Calculated properties

1. VSe (space group Cmcm), Au substituting for V, 1 in 16: HSE06 (remark: doubtful: the moment doesn't fit the electron count, so bands are partly filled on this k-mesh) computed max. energy gap near EF 1.872 eV, computed energy gap between occupied and unoccupied states 0.000 eV, total spin magnetic moment of the cell 3.25 μ_B, maximum local spin moment 2.579 μ_B
2. Sc6BiSb2Se3 (space group C2/m): PET-MAD-S 1.6 (machine-learned potential) transverse sound velocity vt of the polycrystalline aggregate 2.698 km/s, Debye temperature from elastic constants 312.9 K